We ran rev-vdW-DF2 on O_1 on monolayer MoSe2 (remark: the same calculation in r2SCAN+rVV10 missed its lab check on barriers) and found that its lowest-barrier direction's hop activation energy is 1.795 eV.
When a single S adatom on Cu(100) is calculated with RPBE (remark: the same calculation in r2SCAN+rVV10 missed its lab check on barriers), the lowest-barrier direction's hop activation energy is 0.830 eV.
When an individual Ti adatom on W(110) at +1.5% (tensile) in-plane biaxial strain is calculated with r2SCAN+rVV10 (remark: not checked against measurements), the lowest-barrier direction's hop activation energy is 0.511 eV.
When a single Ag adatom on Rh(110) is calculated with RPBE (remark: the same calculation in r2SCAN+rVV10 missed its lab check on barriers), the lowest-barrier direction's hop activation energy is 0.351 eV, the Ed (hopping, second easiest direction) is 0.736 eV and the surface exchange barrier is 0.986 eV.